First-principles data

At the GGA-PBEsol level, Pd<sub>3</sub>Bi(100) surface (space group Pmma) (d<sub>slab</sub> = 11.7 Å) shows a computed VBM–CBM gap of 0.00 eV. According to BLYP, ZrAuIn (space group F-43m) has a computed VBM–CBM gap of 0.53 eV. At the HSE12s level, In<sub>5</sub>P<sub>2</sub>Sb<sub>3</sub> (space group Imm2) shows a computed VBM–CBM gap of 0.35 eV. According to r2SCAN meta-GGA, Sn<sub>5</sub>S<sub>6</sub> (space group C2/m) has a computed VBM–CBM gap of 0.40 eV. At the revTPSS level, CaMg<sub>2</sub>Bi<sub>2</sub> (space group Fmmm) shows a computed VBM–CBM gap of 0.00 eV. According to PBEsol+D3(BJ), Mg<sub>2</sub>Si<sub>2</sub>PAs<sub>3</sub> (space group P1) has a computed VBM–CBM gap of 1.11 eV. According to HSE12, Mg<sub>3</sub>Y<sub>3</sub>AuCu<sub>2</sub>(10-10) surface (space group P-62m) (d<sub>slab</sub> = 12.8 Å) has a computed VBM–CBM gap of 0.00 eV. According to DFT-LDA, a (010) film of CuGeSiP3 (about 8 Å thick (on the ordered crystal's own axes)) has a computed VBM–CBM gap of 0.00 eV.